[r²SCAN+D3(BJ)+SOC] monoclinic Pt2Se3Te [Pm]: N(E) within ~0.4 eV of EF = 0.288 states/eV per atom